{"compound": "low-density a-InGaZnO4 model with ρ = 5.53 g·cm⁻³", "system": "O atom (bonded to 1 In, 2 Ga and 1 Zn; 3.41 Å from the defect) at interstitial H (charge +1; as a hydroxyl; nearest metals Zn at 2.5 Å, In at 2.6 Å, Zn at 2.6 Å, Ga at 2.7 Å and Zn at 2.9 Å)", "method": "HSE06 on r2SCAN geometries", "remark": "such values missed their lab check; a learned potential made the glass; the structure isn't a minimum in HSE06; includes a lasting rearrangement of the glass", "¹⁷O C_Q [MHz]": 2.07}
{"compound": "Sr impurity replacing Hf at the 180° DW on (010) in the polar o-phase (Pca2_1) of HfO2", "system": "defect of charge -2 at (0, 0, 0) in paraelectric parent coordinates, one per 53 Å² of Pbca-like wall, tetragonal pattern inverted, polar layers unshifted", "method": "PBEsol on r2SCAN+rVV10 geometries", "remark": "not checked against measurements; uncorrected for its images' field, which can attract the wall", "defect binding energy at the domain wall, where positive values favor binding [eV]": 0.098, "energy difference between the two domains (absolute value) [eV]": 0.000}
{"compound": "gaseous Hf(vinyl)4", "system": "name: tetravinylhafnium", "method": "ωB97M-V//ωB97X-D3(BJ)", "Hf 5d character of the excess-electron orbital in the relaxed anion [%]": 54, "C 2p character of the excess-electron orbital in the relaxed anion [%]": 40, "fraction of the relaxed anion's excess-electron orbital outside the occupied free-atom shells [%]": 5, "rms radius of the added electron's orbital at the anion equilibrium geometry [Å]": 2.5}
{"compound": "clean TiN(100)", "system": "reaction Hthd → C11H19O2* + H* (by C-H scission, with the H going to the surface's N; Hthd = 2,2,6,6-tetramethyl-3,5-heptanedione (enol)), cell footprint 1.78 nm²", "method": "r2SCAN+rVV10", "remark": "this method missed its lab check on barriers", "activation barrier relative to the adsorbed state [eV]": 2.04, "transition-state energy relative to the separated reactants [eV]": -0.33}